DFT results

1. Sc2Mg2Co in I4/mmm: DFT (r2SCAN) bulk modulus 59 GPa
2. Sc2HfN3 in P-3m1: r²SCAN+rVV10 bulk modulus 237 GPa